| formula | symmetry | system | theory | strain energy per atom [meV per atom] | mean biaxial stress (tension positive) [GPa] |
|---|---|---|---|---|---|
| copper indium selenide | P3m1 | ε<sub>biax</sub> = +1% in the (0001) plane | GGA-PBEsol | 1.587 | 1.116 |
| ordered Sc<sub>0.75</sub>Al<sub>0.25</sub>N | C2/m | ε<sub>biax</sub> = -2.4% in the (001) plane | GGA-PBEsol | 19.32 | -12.86 |